DFT results

Q: What does r2SCANh give for Hg2MoWO8 (space group C2) (remark: doubtful: it includes the strain energy of another functional's geometry)?
A: The energy of mixing from HgWO4 and HgMoO4 in the C2/c structure is -0.491 meV/atom.